DFT results

With DFT-PBEsol, we obtain for Sr3SSe2 (Immm) (remark: without LO-TO splitting) a highest phonon wavenumber at q = 0 (without LO–TO splitting) of 203 cm-1. Calculations on InLi4La (Cmmm) with DFT-PBEsol yield a bulk modulus B0 of 29 GPa.